DFT results

In4GaAs4Sb (Imm2, #44), neutral Ga_In (site 1 of 4), 30-site supercell, all Δμ = 0 relative to the elemental phases
functional: HSE06
remark: doubtful: it includes the strain energy of another functional's geometry
defect formation energy: -0.1 eV

Ag3Cu2Al2(11-20) slab (R3m, #160), d_slab = 7.0 Å
functional: r2SCAN+SOC
remark: doubtful: it includes the strain energy of another functional's geometry
surface energy: 1.1 J/m²

NaYTl2Cl6 (R-3, #148)
functional: r2SCAN+SOC
remark: doubtful: it includes the strain energy of another functional's geometry
energy of formation: -1.9 eV per atom

CrPd5Te (P4/mmm, #123)
functional: r2SCAN
remark: not the ground state
density of states within about 0.4 eV of the Fermi level: 0.760 states/eV per atom
spin polarisation near the Fermi level: 61.41 %
largest spin moment on one atom: 3.683 μB

KH3Cu2S2O10 (C2/m, #12)
functional: EV93
largest spin moment on one atom: 0.669 μB

Ta3Al(001) slab (Cmcm, #63), d_slab = 4.7 Å
functional: SevenNet-l3i5 (machine-learned potential)
surface energy: 1.6 J/m²

Hf6NiTe2 (P31m, #157), neutral V_Hf (11-fold site), 27-atom host supercell
functional: PBEsol
density of states within about 0.4 eV of the Fermi level: 0.669 states/eV per atom

Na2ZnCuF6 (Amm2, #38)
functional: HSE06
net moment: 0.1 μB per atom

TiCu3 (P63/mmc), Mn substituting for Cu, 1 in 18
functional: r2SCAN
lattice constant c: 4.203 Å
mean distance from the doped site to its 12 nearest neighbours: 2.590 Å
change in volume per atom: -0.585 %

ZrCoCu2 (I4/mmm, #139)
functional: r2SCAN
volume: 13 Å³ per atom

La3Pt2In3 (P-62m, #189), Gd_La, 1-in-9 replacement
functional: PBEsol
density of states within about 0.4 eV of the Fermi level: 0.647 states/eV per atom
spin polarisation near the Fermi level: -2.19 %
net spin moment of the cell: 7.061 μB
largest spin moment on one atom: 6.988 μB

PdAu2In (I-4m2), neutral Au vacancy (site 2 of 2), 32-atom cell
functional: r2SCAN
density of states within about 0.4 eV of the Fermi level: 0.332 states/eV per atom